{"compound": "GeAsF5", "space_group": "P1, no. 1", "method": "DFT-HSE06", "theoretical band gap [eV]": 5.20}